Computed values

LDA run on polar orthorhombic (Pca21) Hf0.5Zr0.5O2 with Ce on 12.5% of the cation sites, (111) thin film under +2% biaxial strain, one quasirandom Hf14Zr14Ce4O64 supercell (remark: not checked against measurements) finished: mean static permittivity (at fixed strain) = 27.9, static permittivity normal to the film (at fixed strain) = 26.4, mean optical permittivity = 5.66, static permittivity along the long axis a (at fixed strain) = 23.6, static permittivity along b (at fixed strain) = 29.8, static permittivity along the polar axis c (at fixed strain) = 30.4
r2SCAN+rVV10 with PBEsol's Born charges and ε∞ run on TiO2 in its rutile form, (100) film at -1% biaxial strain, space group Pnnm, the ideal rutile cell's axes, single domain at 0 K and fixed strain (remark: this method missed its lab check; undoped rutile TiO2 comes out much too soft) finished: mean static permittivity = 227, static permittivity normal to the film = 236, static permittivity along a = 236, static permittivity along b = 176, static permittivity along c = 268
r2SCAN+rVV10 run on P21/c-phase ZrO2 with 6.25% of the cation sites taken by Gd and 3.12% of the anion sites taken by F, cell and ions relaxed to zero stress, single Zr30Gd2O62F2 SQS cell finished: mean static permittivity (at fixed strain) = 19.5, lowest principal static permittivity (at fixed strain) = 16.1, middle principal static permittivity (at fixed strain) = 20.7, highest principal static permittivity (at fixed strain) = 21.8
PBEsol run on (Ga, H) co-doped rutile TiO2 (1 Ti-site Ga and 1 interstitial H in 16 f.u.), most stable configuration found, fully relaxed cell, P1 symmetry, parent rutile axes a ≤ b, monodomain response at 0 K and fixed strain (remark: the same calculation in r2SCAN+rVV10 missed its lab check; the rutile cell can't hold a distortion that may lower it; a very soft mode makes the permittivity uncertain along one axis; functionals disagree over twofold along one direction; the cell is polar, so this may be a frozen ferroelectric's response; undoped rutile TiO2 comes out much too soft) finished: mean static permittivity = 359, static permittivity along a = 168, static permittivity along b = 219, static permittivity along c = 690
PBEsol run on rutile cell of 8 TiO2 formula units with 1 Ti replaced with Mg and 1 O atom removed, (001) film, +2% biaxial misfit strain, most stable of the configurations tested, P1 phase, ideal rutile frame with a ≤ b, mechanically clamped single domain at 0 K (remark: the same calculation in r2SCAN+rVV10 missed its lab check; functionals disagree on whether it's polar; the cell is polar, so this may be a frozen ferroelectric's response; undoped rutile TiO2 comes out much too soft) finished: mean static permittivity = 116, static permittivity normal to the film = 164, static permittivity along a = 86.8, static permittivity along b = 98.7, static permittivity along c = 164
r2SCAN+rVV10 run on tetragonal (P42/nmc) ZrO2 with La on 6.25% of the cation sites and compensating vacancies on 1.56% of the O sites, stress-free, one quasi-random Zr30La2O63 cell (remark: this method missed its lab check) finished: mean static permittivity (at fixed strain) = 57.6, lowest principal static permittivity (at fixed strain) = 21.0, middle principal static permittivity (at fixed strain) = 60.0, highest principal static permittivity (at fixed strain) = 91.6
r2SCAN run on Dy-doped tetragonal (P42/nmc) HfO2 with Dy on 18.8% of cation sites and compensating vacancies on 4.69% of O sites, cell and ions relaxed to zero stress, single Hf26Dy6O61 SQS cell (remark: the same calculation in r2SCAN+rVV10 missed its lab check; the tetragonal cell is distorted, and is tetragonal only on average; nearer to cubic than to tetragonal) finished: mean static permittivity (at fixed strain) = 29.4, lowest principal static permittivity (at fixed strain) = 26.5, middle principal static permittivity (at fixed strain) = 27.1, highest principal static permittivity (at fixed strain) = 34.7
HSE06 run on P21/c-phase Hf0.5Zr0.5O2 with 6.25% of the cation sites taken by Ga and 3.12% of the anion sites taken by F, cell and ions relaxed to zero stress, single Hf15Zr15Ga2O62F2 SQS cell finished: mean static permittivity (at fixed strain) = 17.8, lowest principal static permittivity (at fixed strain) = 15.1, middle principal static permittivity (at fixed strain) = 18.7, highest principal static permittivity (at fixed strain) = 19.5
r2SCAN run on polar orthorhombic (Pca21) HfO2 with Si on 6.25% of the cation sites, (001) film at 0% biaxial strain, one quasi-random Hf30Si2O64 cell (remark: not checked against measurements) finished: mean static permittivity (at fixed strain) = 24.4, static permittivity normal to the film (at fixed strain) = 27.3, mean optical permittivity = 4.61, static permittivity along the long axis a (at fixed strain) = 18.7, static permittivity along b (at fixed strain) = 27.0, static permittivity along the polar axis c (at fixed strain) = 27.3
r2SCAN run on tetragonal (P42/nmc) ZrO2 with Mg on 6.25% of the cation sites and compensating vacancies on 3.12% of the O sites, clamped to the polar phase's (001) plane at 0% biaxial strain, in its own lowest orientation, one quasi-random Zr30Mg2O62 cell (remark: the same calculation in r2SCAN+rVV10 missed its lab check; the tetragonal cell is distorted, and is tetragonal only on average) finished: mean static permittivity (at fixed strain) = 38.6, static permittivity normal to the film (at fixed strain, with its fourfold axis in the film's plane) = 43.4, lowest principal static permittivity (at fixed strain) = 20.4, middle principal static permittivity (at fixed strain) = 43.4, highest principal static permittivity (at fixed strain) = 52.0
PBEsol run on anatase-type TiO2 with Hf occupying 5 of the Ti sites in 8 formula units, one SQS realization, zero-stress geometry, s.g. P2, axes in the parent anatase setting with a ≤ b, fixed-cell monodomain response at 0 K (remark: the same calculation in r2SCAN+rVV10 missed its lab check) finished: mean static permittivity = 21.9, static permittivity along a = 24.2, static permittivity along b = 24.2, static permittivity along c = 17.3
LDA run on polar orthorhombic (Pca21) Hf0.5Zr0.5O2 with Ce on 6.25% of the cation sites, (111) film at -1% biaxial strain, one quasi-random Hf15Zr15Ce2O64 cell (remark: not checked against measurements) finished: mean static permittivity (at fixed strain) = 23.5, static permittivity normal to the film (at fixed strain) = 24.2, mean optical permittivity = 5.50, static permittivity along the long axis a (at fixed strain) = 20.6, static permittivity along b (at fixed strain) = 25.4, static permittivity along the polar axis c (at fixed strain) = 24.5
PBEsol run on (Al, Cl) co-doped rutile TiO2 with 1 Al replacing Ti and 1 Cl replacing O in 16 formula units, lowest-energy config. found, zero-stress cell, s.g. Cm, ideal-rutile axes a ≤ b, monodomain, const. strain, 0 K (remark: the same calculation in r2SCAN+rVV10 missed its lab check; the rutile cell can't hold a distortion that may lower it; a very soft mode makes the permittivity uncertain along one axis; the cell is polar, so this may be a frozen ferroelectric's response; undoped rutile TiO2 comes out much too soft) finished: mean static permittivity = 232, static permittivity along a = 121, static permittivity along b = 121, static permittivity along c = 455
PBEsol run on monoclinic (P21/c) ZrO2 with Sm on 6.25% of the cation sites and compensating vacancies on 1.56% of the O sites, stress-free, one quasi-random Zr30Sm2O63 cell finished: mean static permittivity (at fixed strain) = 20.4, lowest principal static permittivity (at fixed strain) = 17.3, middle principal static permittivity (at fixed strain) = 21.0, highest principal static permittivity (at fixed strain) = 23.0
PBEsol run on (Al, H) co-doped rutile TiO2 (2 Ti-site Al and 2 interstitial H in 8 f.u.), most stable configuration found, fully relaxed cell, P1 symmetry, parent rutile axes a ≤ b, monodomain response at 0 K and fixed strain (remark: the same calculation in r2SCAN+rVV10 missed its lab check; undoped rutile TiO2 comes out much too soft) finished: mean static permittivity = 60.2, static permittivity along a = 43.2, static permittivity along b = 52.1, static permittivity along c = 85.3
PBEsol run on In/Nb co-substituted Pca2₁ Hf0.5Zr0.5O2 (In on 12.5% of cation sites, Nb on 12.5% of cation sites), cell and ions relaxed to zero stress, single Hf12Zr12In4Nb4O64 SQS cell finished: mean static permittivity (at fixed strain) = 26.1, static permittivity along the long axis a (at fixed strain) = 22.8, static permittivity along b (at fixed strain) = 28.6, static permittivity along the polar axis c (at fixed strain) = 27.0